First-principles data

Crystal, Symmetry, Method, Remark, Formation enthalpy [eV/atom], observed
ZrTa₅N₆, C2/m, MACE-MPA-0 (machine-learned potential), -, -1.08, -
CuAu-type copper indium selenide, -, WC, -, -0.41, "CuInSe2 (I-42d): formation enthalpy = -200 kJ/mol, or -0.52 eV/atom"
barium yttrium niobate (Ba₂YNbO₆), P4/mmm, SevenNet-l3i5 (machine-learned potential), -, -2.93, -
Ba₂SrHf₃O₉, Cmmm, r2SCAN, doubtful: it includes the strain energy of another functional's geometry, -3.62, -
tungsten monophosphide (WP), P6₃/mmc, PBE, -, -0.34, -
PrCr₃B₃, P6₃/mmc, PBE, -, 0.19, -
CoMnV₂O₇, C2, LDA, -, -2.30, -
full-Heusler VMn₂Si, -, LDA, doubtful: it includes the strain energy of another functional's geometry, -0.58, -